Relaxed structures from a DFT study of cleavage through a sheet of Bi on Mo sites in the (100) plane of Mo (Im-3m); 2.52 Bi per nm² or 1 per 4 primitive cells of the plane, neutral cell, cut between atomic planes 1.58 Å apart

They can include metastable forms, forms that only their symmetry keeps from distorting, and reference structures, such as a clean host or a free molecule. Many lattices were held, and may come from another functional. Learned potentials proposed many of the starting structures, and made any amorphous part.

A slab (1 Bi and 39 Mo atoms), relaxed in r2SCAN with the first 8 atoms held:
40
Lattice="6.3028 0 0 0 6.3028 0 0 0 26.7" pbc="T T F"
Mo 1.576 1.576 12.553
Mo 4.727 1.576 12.553
Mo 1.576 4.727 12.553
Mo 4.727 4.727 12.553
Mo 0 0 14.128
Mo 3.152 0 14.128
Mo 0 3.151 14.128
Mo 3.152 3.151 14.128
Mo 1.4 1.4 6.358
Mo 4.905 1.75 6.359
Mo 4.554 4.554 6.363
Mo 1.75 4.905 6.359
Mo 3.16 0.009 7.795
Mo 3.141 3.141 7.793
Mo 0.009 3.16 7.795
Mo 6.294 6.294 7.794
Mo 1.575 1.575 9.408
Mo 4.73 1.578 9.409
Mo 1.579 4.73 9.409
Mo 4.726 4.725 9.41
Mo 3.149 3.149 10.953
Mo 6.302 3.15 10.955
Mo 3.15 6.301 10.955
Mo 6.3 6.3 10.955
Mo 1.582 1.582 15.724
Mo 4.724 1.58 15.723
Mo 1.58 4.723 15.723
Mo 4.725 4.725 15.724
Mo 0 0 17.229
Mo 3.153 0.001 17.249
Mo 0.001 3.153 17.249
Mo 3.152 3.152 17.305
Mo 1.558 1.558 18.902
Mo 4.749 1.556 18.902
Mo 1.557 4.748 18.902
Mo 4.749 4.749 18.908
Mo 6.296 6.296 20.248
Mo 3.149 0.009 20.264
Mo 0.01 3.149 20.264
Bi 3.153 3.153 20.937

A periodic cell of the crystal with a sheet of the guest (BiMo39), relaxed in r2SCAN with its height free:
{"group": "P4/mmm", "cell": {"a": 6.303, "c": 15.879}, "sites": [["Bi", "1d", 0.5, 0.5, 0.5], ["Mo", "1b", 0, 0, 0.5], ["Mo", "2e", 0, 0.5, 0.5], ["Mo", "2g", 0, 0, 0.1003], ["Mo", "2g", 0, 0, 0.2982], ["Mo", "2h", 0.5, 0.5, 0.1002], ["Mo", "2h", 0.5, 0.5, 0.2986], ["Mo", "4i", 0, 0.5, 0.0992], ["Mo", "4i", 0, 0.5, 0.2975], ["Mo", "4j", 0.2499, 0.2499, 0], ["Mo", "8r", 0.2433, 0.2433, 0.3959], ["Mo", "8r", 0.2499, 0.2499, 0.1984]]}
